Simulation summary

## surface reaction CCN_ads → CN_ads + C_ads over Pt(111)
optB88-vdW//rev-vdW-DF2 results
remark: the same calculation in rev-vdW-DF2 missed its lab check
activation energy (E_a) relative to the adsorbed reactant state: 1.49 eV